Simulation summary

formula  space group  functional  result
CrP₂O₆  C2/c, monoclinic  r²SCAN+U shifted to the HSE06 gap  direct absorption onset at α = 1 μm⁻¹ 3.65 eV; calculated onset–gap separation (E_onset − E_gap) 0.32 eV; direct absorption onset at α = 10 μm⁻¹ 3.75 eV; 589 nm absorption coefficient due to k-conserving transitions 0.00 per μm; ideal PCE at 0.5 μm absorber thickness (direct transitions only) 0.5 %
Li₂CeAlH₈  P1̄, triclinic  r²SCAN shifted to the HSE06 gap  RI at 589 nm (vibration direction 34° from a) 2.05; refractive index at 56° from [001] at a wavelength of 589 nm 2.14; refractive index at 589 nm for light polarized at 29° to b 2.16